When ordered Hf0.5Zr0.5Cl4 in P2 (pressurized to 2 GPa) is calculated with PBE+rVV10L, the computed minimum direct band gap is 3.377 eV. When ordered PtNiSi0.5Ge1.5 in Pm is calculated with WC, the electronic DOS in a window of about ±0.2 eV centered on the Fermi energy is 0.315 states/eV per atom. We ran LDA on the barium vanadium sulfide BaVS3 in P63/mmc and found that its magnetic moment is 0.1 Bohr magnetons per atom. We ran PBEsol on TiPdSi4 in F222 (at 20 GPa) and found that its electronic DOS in a window of about ±0.2 eV centered on the Fermi energy is 0.539 states/eV per atom. We ran PBEsol on RbNbO3 in Pm-3m and found that its Voigt-Reuss-Hill Poisson ratio ν_VRH is 0.231, its polycrystalline longitudinal elastic wave velocity vl is 7.823 km/s, its shear sound speed (polycrystalline) is 4.628 km/s and its Debye temperature from elastic constants is 648.2 K. When Al3As2Sb in P3m1 is calculated with SevenNet-l3i5 (machine-learned potential), the volume is 26 Å3/atom. When the scandium tantalum aluminum nitride Sc3Ta3Al2N2 in Amm2 (+1% strain applied along the [100] axis) is calculated with PBEsol, the electronic DOS in a window of about ±0.2 eV centered on the Fermi energy is 0.591 states/eV per atom, the strain energy per atom is 1.025 meV/atom and the uniaxial stress (tension positive) is 2.082 GPa. When the titanium chloride TiCl4 in P2/c is calculated with r²SCAN+rVV10 (remark: doubtful), the directional harmonic mean hole mass ⟨1/mh*⟩⁻¹ is 2.106 m_e. When the barium silver titanium selenide BaAg2TiSe4 in I222 (biaxially strained by -2% in the (001) plane) is calculated with PBEsol, the strain energy per atom is 4.333 meV/atom and the mean in-plane stress σ∥ (positive = tensile) is -1.272 GPa. We ran MACE-MPA-0 (machine-learned potential) on the Mn-Mg-In compound MnMg2In in Fm-3m and found that its lowest ω_opt(Γ) (< 0 if imaginary) is 63.35 cm-1. We ran MACE-MPA-0 (machine-learned potential) on the Ru-Co-Al compound RuCoAl2 in P4/mmm and found that its lowest ω_opt(Γ) (< 0 if imaginary) is 164.2 cm-1. When the Li-Cu compound LiCu2 in P-3m1 is calculated with PBEsol, the stiffness matrix element C13 is 33.39 GPa, the stiffness matrix element C33 is 177.0 GPa, the stiffness matrix element C44 is 23.66 GPa, the Voigt-Reuss-Hill Poisson ratio ν_VRH is 0.324, the polycrystalline longitudinal elastic wave velocity vl is 4.742 km/s and the shear sound speed (polycrystalline) is 2.421 km/s. We ran r2SCAN on Ta2Nb3VN6 in P3m1 (P3m1 order with 5% unlike pairs) and found that its volumetric mass density is 10.22 g cm⁻³, its mean nearest-neighbour (NN) spacing is 2.195 Å, its lattice parameter a is 2.921 Å and its unit-cell parameter c is 34.10 Å. We ran PET-OMat-S (machine-learned potential) on the Pt-Ni-Zn compound Pt2NiZn in C2/m and found that its lowest ω_opt(Γ) (< 0 if imaginary) is 103.1 cm-1. We ran LDA on the lead zinc sulfide PbZnS2 in P-6m2 and found that its directional harmonic mean hole mass ⟨1/mh*⟩⁻¹ is 1.133 m_e. When the hafnium vanadium oxide HfV2O6 in C222 (NM calculation) is calculated with LDA (remark: doubtful: it includes the strain energy of another functional's geometry), the energy relative to the ferromagnetically initialized configuration is 23.47 meV per V atom. We ran GFN1-xTB (tight binding) on WSSe in Cm (biaxially strained by +1.6% in the (100) plane) and found that its electron effective mass m* is 0.66 m_e. We ran LDA on the chromium telluride Cr2Te3 in R-3 (+3.6% strain applied along the [0001] axis) (remark: doubtful) and found that its electronic DOS in a window of about ±0.2 eV centered on the Fermi energy is 0.437 states/eV per atom and its degree of spin polarisation around EF is 10.18 %. When ordered WSe1.25Te0.75 in Cm (biaxially strained by -0.8% in the (100) plane) is calculated with PBE+D3(BJ), the lattice parameter a is 27.12 Å, the unit-cell parameter b is 3.332 Å, the unit-cell parameter c is 5.766 Å, the volumetric mass density is 9.868 g cm⁻³, the mean nearest-neighbour (NN) spacing is 2.579 Å and the shortest bond length from Se to its first coordination sphere is 2.525 Å. When the barium zirconium lead oxide Ba3ZrPb2O9 in P-3m1 is calculated with PBEsol, the computed bandgap is 1.1 eV. We ran PBE on the cesium cobalt bromide Cs3CoBr5 in I4/mcm (alternating spin-up and spin-down (101) planes) and found that its volumetric mass density is 3.810 g cm⁻³ and its mean nearest-neighbour (NN) spacing is 2.980 Å. When Fe2Co2Pt in R3m is calculated with EAM (force field) (remark: without LO-TO splitting), the highest Γ-point phonon frequency is 285 cm-1. When bcc Bi is calculated with PBEsol, the electronic DOS in a window of about ±0.2 eV centered on the Fermi energy is 0.643 states/eV per atom and the mean Fermi velocity ⟨vF⟩ is 13.74 10⁵ m/s. We ran PBEsol on ZrSi3C2Ge2 in Amm2 (pressurized to 10 GPa) and found that its volume is 15 Å3/atom.